Computed values

Compound & Space group & System & Method & Remark & Result \\
\hline
monoclinic Ag$_2$CO$_3$ & - & Pt-on-Ag substitution ($\mathrm{Pt_{Ag}}$), substitution level 1/12 & r²SCAN & - & lattice constant a 3.163 Å; b-axis lattice constant 9.677 Å; lattice constant c 4.968 Å; per-atom volume change ΔV/V$_0$ 0.788 % \\
MnPt$_2$Ni$_9$ & - & thin film exposing the (0001) face, parent-cubic {111} orientation, with a thickness of about 12 Å & HISS & - & magnetic moment 1.05 μB/atom \\
SnAs & - & (100) film, about 8 Å thick, with In for the outermost Sn & HSE06 & - & calculated band gap 0.00 eV \\
YSc$_2$N$_3$(100) & P4/nmm, no. 129 & thickness t = 9.8 Å & r²SCAN & - & electron affinity χ 2.32 eV \\
Y$_2$ScGe$_2$(101) & P4/mbm, no. 127 & thickness t = 9.1 Å & PBEsol & - & D(E) averaged from about 0.2 eV below to about 0.2 eV above E$_F$ 0.910 states/eV per atom \\
FeCo2 & R3m & neutral Fe vacancy (6-fold site), 24-atom cell & r²SCAN & - & D(E) averaged from about 0.4 eV below to about 0.4 eV above E$_F$ 0.760 states/eV per atom; spin polarization ratio near the Fermi energy -67.18 %; total spin magnetic moment of the cell 48.23 μB; largest on-site spin moment 3.065 μB \\
SrMg$_2$Zn$_2$(100) & I4/mmm, no. 139 & thickness t = 6.6 Å & HSEsol & - & D(E) averaged from about 0.2 eV below to about 0.2 eV above E$_F$ 0.533 states/eV per atom \\
YbBr2 & Pnnm & (010) surface, 16.9 Å film & PBEsol & - & γ$_{surf}$ 0.28 J m⁻² \\
Ag2TeI6 & P-31m & sheet, 1 layer & PBEsol+D3(BJ) & - & electron affinity χ 4.24 eV \\
Ga$_2$Al$_3$BAs$_6$ & Cm, no. 8 & neutral Ga self-interstitial ($\mathrm{Ga_{i}}$), cell size N$_{atoms}$ = 72 & N12 & - & total spin magnetic moment of the cell 1 μB; largest on-site spin moment 0.138 μB \\
TiCrCo$_{10}$ & P1, no. 1 & - & PET-OMat-S (machine-learned potential) & - & shear sound speed (polycrystalline) 3.041 km s⁻¹; Debye temperature from elastic constants 452.8 K \\
Ti$_4$NbGa$_3$ & I4/mcm, no. 140 & - & PBEsol & - & atomic volume 16.0 Å3/atom \\
RhAlCl$_6$ & - & ultrathin sheet & PBEsol & - & E$_{vac}$ − E$_{VBM}$ 6.79 eV \\
damiaoite (PtIn$_2$) & - & Ga-on-In substitution ($\mathrm{Ga_{In}}$), dopant: Ga, 3.85% & r²SCAN & - & lattice constant a 6.387 Å; average distance from the dopant site to its 4 nearest neighbors 2.652 Å; per-atom volume change ΔV/V$_0$ -0.784 % \\
Zr3GeO8 & I-42m & Co substituting for Ge, 1 in 4 & GAM & - & calculated energy separation between the highest filled and lowest empty states 0.584 eV \\
InGaBAs3 & P1 & - & PBEsol & - & calculated energy separation between the highest filled and lowest empty states 0.000 eV \\
Mg$_4$PdAu$_2$ & - & thin film exposing the (0001) face, around 15 Å in thickness, indices relative to the ordered structure's axes, outermost Mg exchanged for Al & r²SCAN & - & WF 4.44 eV \\
TiVGe(001) & I4/mmm, no. 139 & thickness t = 20.8 Å & PBEsol+DMFT & - & calculated band gap 0.00 eV \\
Ag$_3$AsO$_4$ & P-43n, no. 218 & Na-on-As substitution ($\mathrm{Na_{As}}$), substitution level 1/4 & HSE06 & - & D(E) averaged from about 0.4 eV below to about 0.4 eV above E$_F$ 0.316 states/eV per atom \\
NbWMoSe6 & Cm & - & r2SCAN+D3(BJ)-ATM & - & atomic volume 21.1 Å3/atom \\
NbNi3 & P63/mmc & (0001) surface, 8.5 Å film & MS-PBEl & - & D(E) averaged from about 0.2 eV below to about 0.2 eV above E$_F$ 0.683 states/eV per atom \\
TiCoNi$_2$Al$_4$ & P4/mmm, no. 123 & - & r²SCAN & - & lattice constant a 3.952 Å; lattice constant c 6.520 Å \\
Zr2In & Cmcm & - & MACE-MPA-0 (machine-learned potential) & - & atomic volume 22.4 Å3/atom \\
CuAl$_2$O$_4$ & Fddd, no. 70 & Ge-on-Cu substitution ($\mathrm{Ge_{Cu}}$), substitution level 1/4 & PBEsol & - & lattice constant a 8.080 Å; b-axis lattice constant 8.080 Å; lattice constant c 8.152 Å; average distance from the dopant site to its 4 nearest neighbors 1.805 Å; per-atom volume change ΔV/V$_0$ 0.917 % \\
chalcostibite CuSbS$_2$ & - & Si-on-S substitution ($\mathrm{Si_{S}}$) (3-fold site), substitution level 1/16 & HSE06 & doubtful & substitutional energy 2.86 eV \\
Ba$_4$Ag$_2$N(010) & P2$_1$/m, no. 11 & thickness t = 7.7 Å & HSE06 & doubtful: the cells may differ in a second way, such as a distortion that only some of them made, so their differences needn't come from the stated change & WF 2.25 eV \\
RuRh$_7$Pt$_4$ & P-3m1, no. 164 & Au-on-Rh substitution ($\mathrm{Au_{Rh}}$) (site 4 of 4), dopant: Au, 14.3% & PBEsol & - & D(E) averaged from about 0.4 eV below to about 0.4 eV above E$_F$ 1.351 states/eV per atom \\
BaMo$_2$F$_8$(010) & Immm, no. 71 & thickness t = 4.2 Å & PBEsol & not the ground state & largest on-site spin moment 1.875 μB \\
BaPbHf$_2$O$_6$ & Pmm2, no. 25 & N-on-O substitution ($\mathrm{N_{O}}$) (site 4 of 4), dopant: N, 8.33% & HSEsol & - & calculated widest gap in the density of states around E$_F$ 1.852 eV; calculated energy separation between the highest filled and lowest empty states 0.792 eV; total spin magnetic moment of the cell 1 μB; largest on-site spin moment 0.536 μB \\
In$_5$Ga$_3$As$_5$Sb$_3$ & Cm, no. 8 & - & r²SCAN & - & lattice constant a 7.494 Å; b-axis lattice constant 4.326 Å; lattice constant c 28.55 Å \\
FePd$_2$Au(110) & P4/mmm, no. 123 & thickness t = 3.9 Å & rMS-RPBEl & - & WF 4.82 eV \\
VCr$_3$(001) & Cmcm, no. 63 & thickness t = 6.0 Å & LDA & - & D(E) averaged from about 0.2 eV below to about 0.2 eV above E$_F$ 1.334 states/eV per atom \\